Calculated properties

r2SCAN+SOC run on VBiF6 in Fm-3m finished: magnetization M = 0.25 μ_B/atom